{"formula": "MnFe", "sg": "Pmmn", "case": "(011) surface", "xc": "r2SCAN", "work function [eV]": 3.63}
{"formula": "orthorhombic Cr2Te2S", "sg": "Pbcn", "case": "(100) surface", "xc": "r2SCAN+rVV10", "work function [eV]": 4.93}
{"formula": "rhombohedral Fe7Al", "sg": "R-3m", "case": "(10-11) surface", "xc": "r2SCAN", "work function [eV]": 3.74}
{"formula": "orthorhombic La2Th3", "sg": "Immm", "case": "(017) surface", "xc": "r2SCAN+rVV10", "work function [eV]": 3.32}
{"formula": "tetragonal CrNb5O4", "sg": "P4/mmm", "case": "(001) surface, non-spin-polarized", "xc": "r2SCAN", "work function [eV]": 3.35}
{"formula": "cubic ScNi", "sg": "Pm-3m", "case": "(110) surface, non-spin-polarized", "xc": "r2SCAN", "work function [eV]": 3.58}
{"formula": "tetragonal CaNi4Si4", "sg": "I4/m", "case": "(130) surface, non-spin-polarized", "xc": "r2SCAN", "work function [eV]": 4.19}
{"formula": "orthorhombic WNiBe", "sg": "Pnma", "case": "(112) surface, non-spin-polarized", "xc": "r2SCAN", "work function [eV]": 4.87}
{"formula": "orthorhombic Zn2CrN3", "sg": "Cmc21", "case": "(110) surface", "xc": "r2SCAN", "work function [eV]": 4.90}
{"formula": "tetragonal Ba2Bi", "sg": "I4/mmm", "case": "(112) surface", "xc": "r2SCAN+rVV10", "work function [eV]": 2.49}
{"formula": "orthorhombic ZnGeSb2", "sg": "Pmma", "case": "(103) surface", "xc": "r2SCAN+rVV10", "work function [eV]": 4.31}
{"formula": "tetragonal ZrFe2Ge2", "sg": "I4/mmm", "case": "(105) surface", "xc": "r2SCAN", "work function [eV]": 4.16}